Computed values

Crystal & Symmetry & Case & Functional & Remark & Result & experiment \\
\hline
O$_{6}$SnSr$_{2}$Ta & #123 & - & MACE-MPA-0 (machine-learned potential) & - & bulk modulus K 73 GPa & - \\
rock salt AsY & #225 & uniaxial [001] strain of -2.25%, laterally clamped & GGA-PBE & - & minimum optical phonon frequency ω$_{min}$ at the Γ point (imaginary modes negative) 175.9 cm^-1 & - \\
Ca$_{2}$O$_{6}$SnTi & #123 & - & GGA-PBE & doubtful & conduction-band effective mass 0.64 m0 & - \\
NTi & - & lattice parameters set to HfN values & MACE-MPA-0 (machine-learned potential) & - & G$_{H}$ 82.73 GPa; Young's modulus E in the Hill approximation 201.1 GPa; c$_{11}$ 188.3 GPa; c$_{12}$ 82.45 GPa; c$_{44}$ 111.6 GPa; Poisson's ratio from the Hill-averaged bulk and shear moduli 0.215 & unstrained NTi (Fm-3m): Young's modulus = 440 GPa, Poisson's ratio = 0.23 (298 K); unstrained NTi (cubic, Fm-3m): shear modulus = 192 GPa, C11 = 625 GPa, C12 = 165 GPa, C44 = 163 GPa \\